Calculated properties

MS0 run on monoclinic NbW3S6Te2 in Cm, neutral vacancy on the sulfur sublattice (site 3 of 6), simulation box of 24 atoms (remark: doubtful: the average over energy may be far from the value at the Fermi level itself, and can even change the other way) finished: density of states within about 0.4 eV of the Fermi energy = 0.165 states/eV per atom
DFT-PBEsol run on orthorhombic ScTiNi in Pnma finished: density of states within about 0.4 eV of the Fermi energy = 0.865 states/eV per atom, modulus of rigidity (Hill average) = 40.29 GPa, polycrystalline Young's modulus (Hill) = 108.2 GPa, ν_H = 0.342, polycrystalline longitudinal sound velocity = 5.716 km s⁻¹, polycrystalline transverse sound velocity = 2.798 km s⁻¹
DFT-r2SCAN run on tetragonal YRhAu2 in I-4m2 finished: density of states within about 0.4 eV of the Fermi energy = 0.393 states/eV per atom
SOGGA run on orthorhombic Y4C5 in Pbam, germanium substituting for carbon (site 3 of 3), on 1 of 20 sublattice sites finished: density of states within about 0.4 eV of the Fermi energy = 0.327 states/eV per atom
r2SCAN+rVV10 run on L12 FePd3, vanadium substituting for iron, on 1 of 8 sublattice sites finished: density of states within about 0.4 eV of the Fermi energy = 0.710 states/eV per atom, spin polarization around the Fermi energy = -27.63 %, maximum site-projected spin moment = 3.629 μ_B
DFT-HSE06 run on orthorhombic Y2ScNiCu2Al3 in Amm2, neutral vacancy on the copper sublattice, simulation box of 36 atoms finished: density of states within about 0.4 eV of the Fermi energy = 0.555 states/eV per atom
DFT-r2SCAN run on monoclinic NiCu2AgAl in Pm finished: density of states within about 0.4 eV of the Fermi energy = 0.542 states/eV per atom, spin polarization around the Fermi energy = -32.31 %, maximum site-projected spin moment = 0.460 μ_B, ΔH_mix relative to NiCu3Al (R3m) and NiAg3Al (R3m) = 49.61 meV per atom
MS-B86bl run on Sc2Zr2Ag in I4/mmm, neutral Ag vacancy, 25-atom cell finished: density of states within about 0.4 eV of the Fermi energy = 1.280 states/eV per atom